Computed values

1. hydroxylated α-Al2O3 (0001) with terminal and bridging OH densities of 5.1 and 5.1 nm⁻² respectively, reaction O-H* + ZrCp(NMe2)3 → O-Zr(C5H5)(NMe2)2* + HNMe2 (first ligand exchange), in-plane supercell area 1.37 nm²: r2SCAN+rVV10 (remark: other bonds change too) bond distance of the new Zr-O bond in the product state 1.93 Å
2. hydroxylated monoclinic ZrO2(001), with 7.5 bridging OH per nm², reaction O-Zr(NMe2)3* + H2O → O-Zr(NMe2)2(OH)* + HNMe2 (co-reactant's ligand exchange; following O-H* + Zr(NMe2)4 → O-Zr(NMe2)3* + HNMe2; the grafted Zr is bonded to two O and one OH of the surface), 1.07 nm² cell: r2SCAN+rVV10 final-state Zr–O bond length (new bond) 1.96 Å
3. hydroxylated hexagonal La2O3(0001) (10.0 OH nm⁻²), reaction O-Zr(C5H5)(NMe2)2* + H2O → O-Zr(C5H5)(NMe2)(OH)* + HNMe2 (co-reactant's ligand exchange; following O-H* + ZrCp(NMe2)3 → O-Zr(C5H5)(NMe2)2* + HNMe2; the grafted Zr is bonded to one O and one OH of the surface), in-plane supercell area 1.20 nm²: r2SCAN+rVV10 bond distance of the new Zr-O bond in the product state 2.13 Å